r2SCAN with HSE06 band edges gives a Mn atom occupying a Zn lattice site (MnZn) in Ga3ZnON3 (space group P1) (1a site at x = 0.49, y = 0.5, z = 0.5, in equilibrium with the competing phases the host would decompose into) a defect formation energy at mid-gap of 0.41 eV. r2SCAN meta-GGA gives Ba5Si2As (space group I4/mcm) a net spin moment of 0.00 μB/atom. r2SCAN meta-GGA predicts that IrNi3Hf2Si4 (space group P-4m2) has a size of the Ir NMR quadrupolar coupling C_Q of 187 MHz and an Ir NQR frequency ν_NQR (highest line) of 93.4 MHz. r2SCAN+U shifted to the HSE06 gap gives RbCeCr2O8 (space group C2/m) a long-wavelength limit of the optical refractive index n_∞ of 1.94, a high-frequency relative permittivity of 3.76, a real refractive index (589 nm) of 2.00, an optical anisotropy Δn in the long-wavelength limit of 0.212, a refractive-index anisotropy at 589 nm of 0.393 and a photon energy hν at the 1 per micron onset of direct absorption of 1.80 eV. r2SCAN meta-GGA gives AuIr3La2As4 (space group P-4m2) a size of the Au NMR quadrupolar coupling C_Q of 38.9 MHz and an Au NQR frequency ν_NQR (highest line) of 19.5 MHz. HSE06 + spin-orbit coupling predicts that hole carriers in ordered SnSe0.2S0.8 (space group C2/m) has a peak relaxation-time-normalized power factor at 900 K with S at least 100 μV K⁻¹ in absolute value of 60 ×10¹⁰ W/(m K² s). r2SCAN meta-GGA predicts that In8IrYb2 (space group P4/mmm) has an electric field gradient V_zz at Ir of 0.50 ×10²¹ V/m², an asymmetry parameter η of the Ir EFG tensor of 0.00, a size of the Ir NMR quadrupolar coupling C_Q of 9.81 MHz and an Ir NQR frequency ν_NQR (highest line) of 4.91 MHz. r2SCAN + spin-orbit coupling predicts that Ni6FeW2 (space group C2/m) has an orbital contribution to the W magnetic moment with spins oriented along [−0.21 0 1] of 0.003 μ_B, an orbital contribution to the Fe magnetic moment with spins oriented along [−0.21 0 1] of 0.062 μ_B and a μ_orb of W (spins ∥ b) of 0.009 μ_B. HSE06 + spin-orbit coupling predicts that hole carriers in 6H-CdI2 (space group P-3m1) has a S (600 K, doping 1e+18 cm⁻³) of 693 μV K⁻¹, a S (600 K, doping 1e+19 cm⁻³) of 496 μV K⁻¹, a S (600 K, doping 1e+20 cm⁻³) of 308 μV K⁻¹ and a S (600 K, doping 1e+21 cm⁻³) of 151 μV K⁻¹. r2SCAN meta-GGA predicts that Os3Ba2RbO12 (space group R-3m) has an electric field gradient V_zz at Os of -17.6 ×10²¹ V/m², an asymmetry parameter η of the Os EFG tensor of 0.03, a size of the Os NMR quadrupolar coupling C_Q of 366 MHz and an Os NQR frequency ν_NQR (highest line) of 183 MHz. r2SCAN meta-GGA predicts that Pt6MnSb (space group P4/mmm) has an electric field gradient V_zz at Mn of 0.16 ×10²¹ V/m². r2SCAN meta-GGA predicts that Ca4SnAs (space group P4/mmm) has a ρλ product along the least favorable axis of 86.8 ×10⁻¹⁶ Ω m². r2SCAN meta-GGA predicts that Au2Sr5Ge2 (space group Cmce) has an electric field gradient V_zz at Au of -10.3 ×10²¹ V/m², an asymmetry parameter η of the Au EFG tensor of 0.24, a size of the Au NMR quadrupolar coupling C_Q of 136 MHz and an Au NQR frequency ν_NQR (highest line) of 68.8 MHz. r2SCAN with HSE06 band edges gives Ca on Li's site in Li4SeO5 (space group C2/c) (site 8f at 0.11 0.17 0.44, in the growth that favours it most) (remark: further charges may be stable) a defect formation energy ΔH_D,q (q = +1, E_F = E_V) of -0.78 eV. r2SCAN with HSE06 band edges predicts that Mn on Hf's site in HfSnO4 (space group Cmmm) (remark: further charges may be stable) has an E_ZPL (hole capture, initial charge -1) of 2.76 eV, a Franck–Condon relaxation energy on hole trapping by the -1 charge state of 0.91 eV, a mean phonon energy E_ph for capture of a hole by the -1 charge state of 68 meV, a Huang–Rhys factor (lower bound) for hole capture in the -1 charge state of 13.4, a classical barrier for nonradiative hole capture in charge state -1 of 0.93 eV and a PL peak position for radiative hole capture by the -1 charge state of 1.84 eV. r2SCAN with HSE06 band edges gives a vanadium atom occupying an Al lattice site in Al6NaRb2F21 (space group C2) (direct coordinates 0.19 0.22 0.31, Wyckoff symbol 4c) (remark: By its imaginary polar vibration the perfect crystal would distort at 0 K, and these numbers are for the undistorted form) a transition level ε(2+/+) measured from the VBM of 1.44 eV, a transition level ε(2+/+) measured down from the CBM of 8.12 eV, a transition level ε(+/0) measured from the VBM of 3.85 eV, a donor ionization energy (+/0) of 5.72 eV, an acceptor ionization energy (0/-) of 6.91 eV and a transition level ε(0/-) measured down from the CBM of 2.66 eV. r2SCAN + spin-orbit coupling predicts that CrFeRh6 (space group P4/mmm) has an orbital contribution to the Cr magnetic moment with spins oriented along the c axis of 0.011 μ_B, an orbital contribution to the Fe magnetic moment with spins oriented along the c axis of 0.057 μ_B, a Cr orbital moment for magnetization along the a axis of 0.003 μ_B and a Fe orbital moment for magnetization along the a axis of 0.065 μ_B. r2SCAN+rVV10 gives InSiTe3 (space group C2/m) a r.m.s. amplitude of vibration of tellurium parallel to the a axis at 298 K of 0.112 angstrom, a r.m.s. amplitude of vibration of tellurium parallel to the b axis at 298 K of 0.112 angstrom and a square root of the c-axis mean-square displacement (MSD) of Te at 298 K of 0.128 angstrom. r2SCAN + spin-orbit coupling predicts that KHC3O2 (space group P21/c) (remark: The holes are so heavy that they may hop rather than move in bands, which the calculation assumes) has an intrinsic σ/τ along the most conductive axis at 900 K of 3.2e-05 ×10¹⁸ per Ω m s and a second-largest eigenvalue of the σ/τ tensor at zero doping and 900 K of 1.9e-05 ×10¹⁸ per Ω m s. r2SCAN+rVV10 gives the 197Au Mössbauer spectrum of AuIn2Te (space group R-3m) a quadrupole splitting ΔE_Q of Au of 0.30 mm/s, an electric field gradient V_zz at Au of 2.82 ×10²¹ V/m² and an asymmetry parameter η of the Au EFG tensor of 0.01. r2SCAN meta-GGA gives Ag6SbAsS6 (space group R3) a square root of the c-axis mean-square displacement (MSD) of Ag at 298 K of 0.243 angstrom, an Ag RMS displacement ⊥ c at 298 K of 0.241 angstrom, a square root of the c-axis mean-square displacement (MSD) of Sb at 298 K of 0.142 angstrom, a Sb RMS displacement ⊥ c at 298 K of 0.143 angstrom, a square root of the c-axis mean-square displacement (MSD) of As at 298 K of 0.135 angstrom and an As RMS displacement ⊥ c at 298 K of 0.142 angstrom. r2SCAN + spin-orbit coupling gives hexagonal perovskite Ru2MgBa3O9 an orbital contribution to the Ru magnetic moment with spins oriented along the c axis of -0.012 μ_B and a Ru orbital moment for magnetization along the a axis of -0.013 μ_B. r2SCAN meta-GGA predicts that amorphous Ti0.7Hf0.3O1.45N0.36 on InGaSb2 (remark: a learned potential made the glass; this method failed its lab check) has a dielectric layer mass density of 5.297 g/cm³ and an insulator's high-frequency relative permittivity ε_∞ of 5.361. GW (G0W0 from HSE06) gives Cu3AsSe2S2 (space group C2) a computed E_g^dir of 0.45 eV. r2SCAN meta-GGA gives Pt4Ni3Sb (space group I4/mmm) an electric field gradient V_zz at Pt of -11.5 ×10²¹ V/m² and an asymmetry parameter η of the Pt EFG tensor of 0.62. r2SCAN meta-GGA gives Ir-193 Mossbauer data on Ir4Cr3V (space group I4/mmm) a quadrupole splitting ΔE_Q of Ir of 1.57 mm/s, an electric field gradient V_zz at Ir of 10.2 ×10²¹ V/m² and an asymmetry parameter η of the Ir EFG tensor of 0.13. r2SCAN meta-GGA predicts that Er2CaS4 (space group Pnma) has a polaron-renormalised hole mass of 1.3 m_0. r2SCAN meta-GGA gives SrO3 (space group Aea2) (300 K) a phonon frequency below which 90% of the heat is carried of 147 cm⁻¹. r2SCAN meta-GGA predicts that Au5MgBa12 (space group Immm) has an electric field gradient V_zz at Mg of -0.25 ×10²¹ V/m², an asymmetry parameter η of the Mg EFG tensor of 0.76, a size of the Mg NMR quadrupolar coupling C_Q of 1.21 MHz and a Mg NQR frequency ν_NQR (highest line) of 0.333 MHz. r2SCAN meta-GGA gives amorphous W72Y15N13 (remark: a learned potential made the glass; the density missed its lab check) a mean coordination by solid-angle shells of 11.430 and a mean bond length by solid-angle shells of 2.893 Å. r2SCAN with HSE06 band edges predicts that a Mg self-interstitial (Mg(i)) in calcium ferrite-type Al2MgO4 (at the chemical potential limit most favorable to the defect) (remark: further charges may be stable) has a defect formation energy ΔH_D,q (q = +1, E_F = E_V) of 2.70 eV and a defect formation energy ΔH_D,q (q = 0, E_F = E_V) of 8.80 eV. r2SCAN+rVV10 predicts that Ba2CN2Cl2 (space group C2/m) (300 K) has a four-phonon percentage of the total scattering rate of heat-carrying phonons of 10 and a 100 × κ_C/(κ_P + κ_C) of 3.